Simulation summary

DFT (r2SCAN) predicts that a 180° domain wall on the (010) plane of Pca2_1 HfO2 (Pbca-like wall (tetragonal pattern reversed, polar layers in register), -2% biaxial strain across the polar axis) (remark: not checked against measurements) has a wall energy of -69.7 mJ/m², a barrier for the whole wall to move one step (with oxygen staying in its cation tetrahedron) of 505.1 mJ/m² and a change in polarization across the wall (with oxygen staying in its cation tetrahedron) of 117.5 μC/cm².